First-principles data

| formula | system | method | remark | binding energy with an adjacent zirconium vacancy, positive when binding is favorable [eV] | vacancy exchange barrier with a neighboring Zr vacancy [eV] |
|---|---|---|---|---|---|
| substitutional Ag on the Zr site in amorphous Cu₅₀Zr₅₀ | avg. over sites | RPBE on r2SCAN geometries | not checked against measurements; a learned potential made the glass; only 1 site gave a value; sites were chosen for an easy hop of the host's atom | -0.07 | 0.52 |